First-principles data

* As3Nb8P5 [Pmm2, orthorhombic], P-site Sb (Sb_P) (site 3 of 5), 10% Sb: GGA-PBEsol density of states N(E) averaged over approximately E_F ± 0.4 eV 0.289 states/eV per atom
* intermetallic Ti2Ta2Ru3Cu [R3m, rhombohedral], Cu-site Ag (Ag_Cu), 1 in 4: HSEsol density of states N(E) averaged over approximately E_F ± 0.4 eV 0.380 states/eV per atom
* half-Heusler PtSbYb, neutral Sb-on-Pt antisite (Sb_Pt), 24-atom cell: r2SCAN meta-GGA (remark: doubtful) density of states N(E) averaged over approximately E_F ± 0.4 eV 5.239 states/eV per atom
* intermetallic Mo4Co3 [P6/mmm, hexagonal]: GGA-PBEsol density of states N(E) averaged over approximately E_F ± 0.4 eV 1.106 states/eV per atom, G_Hill 128.7 GPa, Hill-averaged Young's modulus 336.4 GPa, c11 460.8 GPa, c12 248.7 GPa, c13 147.8 GPa
* Ti5Sn3 [P63/mcm], Si substituting for Ti (8-fold site), 1 in 20: HSEsol density of states N(E) averaged over approximately E_F ± 0.4 eV 0.501 states/eV per atom
* Y2RuNi [Fm-3m], neutral Ru vacancy, 32-atom cell: r2SCAN meta-GGA density of states N(E) averaged over approximately E_F ± 0.4 eV 0.576 states/eV per atom
* orthorhombic lanthanum titanium trioxide [Pnma, orthorhombic], Ti-site Sn (Sn_Ti), 1 in 8: r2SCAN meta-GGA (remark: doubtful: the cells may be in different spin or electronic states, so their differences needn't come from the stated change) density of states N(E) averaged over approximately E_F ± 0.4 eV 0.509 states/eV per atom
* LuLi2Ag3 [P-3m1]: GGA-PBEsol density of states N(E) averaged over approximately E_F ± 0.4 eV 0.474 states/eV per atom, G_Hill 19.59 GPa, Hill-averaged Young's modulus 52.92 GPa, Γ-point frequency of the computational cell's topmost phonon branch 368.1 cm^-1, ν (Hill average) 0.351, polycrystalline longitudinal sound velocity 3.263 km s⁻¹
* AuCu3 [I4/mmm], Cd substituting for Cu (site 1 of 2), 1 in 24: r2SCAN+SOC density of states N(E) averaged over approximately E_F ± 0.4 eV 0.287 states/eV per atom
* intermetallic Mg2WPd9 [P4/mmm, tetragonal], Mg-site Al (Al_Mg), 1 in 8: r2SCAN+SOC density of states N(E) averaged over approximately E_F ± 0.4 eV 0.587 states/eV per atom
* intermetallic Au2In [Cmc2_1, orthorhombic], In-site Cd (Cd_In), 1 in 12: r2SCAN+SOC density of states N(E) averaged over approximately E_F ± 0.4 eV 0.290 states/eV per atom
* C5NbSi2Ti2 [P3m1, trigonal]: r2SCAN+rVV10 density of states N(E) averaged over approximately E_F ± 0.4 eV 0.307 states/eV per atom
* L12 GeNi3: SOGGA density of states N(E) averaged over approximately E_F ± 0.4 eV 0.683 states/eV per atom
* LaCoGe (lanthanum cobalt germanide) [P4/nmm, tetragonal]: r2SCAN meta-GGA density of states N(E) averaged over approximately E_F ± 0.4 eV 0.679 states/eV per atom, spin polarization P close to the Fermi level 8.25 %, maximum spin magnetic moment on a single atom 0.667 Bohr magnetons
* Ti2NbRu6Al3 [C2/m], neutral Ru vacancy (next to 4 Al, 1 Nb and 3 Ti), 24-atom cell: r2SCAN meta-GGA density of states N(E) averaged over approximately E_F ± 0.4 eV 0.586 states/eV per atom
* AgBrCl, neutral Br vacancy (V_Br) in a sheet, 36-atom cell: HSEsol (remark: doubtful: the run may have ended in a false, metastable or unconverged electronic or spin state) density of states N(E) averaged over approximately E_F ± 0.4 eV 0.626 states/eV per atom
* intermetallic HfNi4Al3 [P4/mmm, tetragonal], neutral Hf vacancy (V_Hf), 32-atom cell: MS0 density of states N(E) averaged over approximately E_F ± 0.4 eV 0.567 states/eV per atom
* Rh3Pb2S2 [R-3m]: GGA-PBEsol density of states N(E) averaged over approximately E_F ± 0.4 eV 0.501 states/eV per atom
* Ta7NbC8 [R-3m]: HISS density of states N(E) averaged over approximately E_F ± 0.4 eV 0.254 states/eV per atom
* Zr3PtN (zirconium platinum nitride) [Cmcm, orthorhombic], neutral Zr vacancy (V_Zr) (14-fold site), 30-atom cell: GGA-PBEsol density of states N(E) averaged over approximately E_F ± 0.4 eV 0.679 states/eV per atom
* intermetallic Sc3PdCu8 [P3m1, trigonal]: WC density of states N(E) averaged over approximately E_F ± 0.4 eV 0.611 states/eV per atom
* intermetallic Co5Ag3 [P3m1, trigonal], Ag-site Au (Au_Ag) (site 2 of 3), 8.33% Au: r2SCAN meta-GGA density of states N(E) averaged over approximately E_F ± 0.4 eV 0.724 states/eV per atom, spin polarization P close to the Fermi level -61.81 %, total magnetization of the cell 37.54 Bohr magnetons, maximum spin magnetic moment on a single atom 2.043 Bohr magnetons
* intermetallic Y2ScGa2 [P4/mbm, tetragonal], Y-site Lu (Lu_Y), 1 in 12: r2SCAN meta-GGA density of states N(E) averaged over approximately E_F ± 0.4 eV 0.868 states/eV per atom
* Hf2WTiC4 (hafnium tungsten titanium carbide) [R3m, rhombohedral]: DFT-LDA density of states N(E) averaged over approximately E_F ± 0.4 eV 0.261 states/eV per atom